Computed values

We ran DFT (r2SCAN) on La5Ag4In (space group P4/mmm) and found that its interband contribution to ε2 at 3 eV is 8.0 and its interband contribution to ε2 at 5 eV is 4.9. When Mn2ZnGe (space group P4/mmm) is calculated with DFT (r2SCAN), the interband contribution to ε2 at 0.5 eV is 46, the interband contribution to ε2 at 0.75 eV is 32, the interband contribution to ε2 at 1 eV is 41, the interband contribution to ε2 at 1.25 eV is 34, the interband contribution to ε2 at 1.5 eV is 22 and the interband contribution to ε2 at 2 eV is 19. When Ta3W (space group Pm-3n) is calculated with DFT (r2SCAN), the interband contribution to ε2 at 3 eV is 20 and the interband contribution to ε2 at 5 eV is 9.4. We ran r2SCAN+rVV10 on Y6TeSe5 (space group C2/m, #12) and found that its interband contribution to ε2 at 3 eV is 1.7 and its interband contribution to ε2 at 5 eV is 6.9. When GaAgMg6 (space group I4/mmm, #139) is calculated with DFT (r2SCAN), the interband contribution to ε2 at 0.5 eV is 106, the interband contribution to ε2 at 0.75 eV is 95, the interband contribution to ε2 at 1 eV is 50, the interband contribution to ε2 at 1.25 eV is 34, the interband contribution to ε2 at 1.5 eV is 41 and the interband contribution to ε2 at 2 eV is 14. When Yb2FeAl3 (space group R-3m) is calculated with DFT (r2SCAN), the interband contribution to ε2 at 3 eV is 11 and the interband contribution to ε2 at 5 eV is 8.0. We ran DFT (r2SCAN) on Ni16Zr6Si7 G-phase and found that its interband contribution to ε2 at 3 eV is 15 and its interband contribution to ε2 at 5 eV is 7.6. We ran DFT (r2SCAN) on ordered Mg1.5Zn1.5Ag (space group Pmmm, #47) and found that its interband contribution to ε2 at 0.5 eV is 78, its interband contribution to ε2 at 0.75 eV is 40, its interband contribution to ε2 at 1 eV is 37, its interband contribution to ε2 at 1.25 eV is 43, its interband contribution to ε2 at 1.5 eV is 37 and its interband contribution to ε2 at 2 eV is 23. When SrF (space group Fddd) is calculated with DFT (r2SCAN), the interband contribution to ε2 at 0.5 eV is 27, the interband contribution to ε2 at 0.75 eV is 22, the interband contribution to ε2 at 1 eV is 17, the interband contribution to ε2 at 1.25 eV is 9.0, the interband contribution to ε2 at 1.5 eV is 6.6 and the interband contribution to ε2 at 2 eV is 2.0. When Pd8SiAs2 (space group C2/m) is calculated with DFT (r2SCAN), the interband contribution to ε2 at 0.5 eV is 46, the interband contribution to ε2 at 0.75 eV is 33, the interband contribution to ε2 at 1 eV is 34, the interband contribution to ε2 at 1.25 eV is 29, the interband contribution to ε2 at 1.5 eV is 24 and the interband contribution to ε2 at 2 eV is 19. We ran DFT (r2SCAN) on Ir3TiSc2 (space group P4/mmm, #123) and found that its interband contribution to ε2 at 3 eV is 17 and its interband contribution to ε2 at 5 eV is 14. We ran DFT (r2SCAN) on SnAlZn2Sr (space group I4mm, #107) and found that its interband contribution to ε2 at 0.5 eV is 17, its interband contribution to ε2 at 0.75 eV is 35, its interband contribution to ε2 at 1 eV is 20, its interband contribution to ε2 at 1.25 eV is 21, its interband contribution to ε2 at 1.5 eV is 21 and its interband contribution to ε2 at 2 eV is 24. We ran DFT (r2SCAN) on HfMgSc2 (space group R-3m, #166) and found that its interband contribution to ε2 at 0.5 eV is 65, its interband contribution to ε2 at 0.75 eV is 50, its interband contribution to ε2 at 1 eV is 51, its interband contribution to ε2 at 1.25 eV is 33, its interband contribution to ε2 at 1.5 eV is 26 and its interband contribution to ε2 at 2 eV is 18. When Ta5Si (space group Cmmm, #65) is calculated with DFT (r2SCAN), the interband contribution to ε2 at 3 eV is 15 and the interband contribution to ε2 at 5 eV is 16. When Cu2RuMgY4 (space group R-3m, #166) is calculated with DFT (r2SCAN), the interband contribution to ε2 at 3 eV is 9.9 and the interband contribution to ε2 at 5 eV is 7.5. We ran DFT (r2SCAN) on LaMg2Ru (space group Pnma) and found that its interband contribution to ε2 at 0.5 eV is 54, its interband contribution to ε2 at 0.75 eV is 24, its interband contribution to ε2 at 1 eV is 30, its interband contribution to ε2 at 1.25 eV is 22, its interband contribution to ε2 at 1.5 eV is 18 and its interband contribution to ε2 at 2 eV is 19.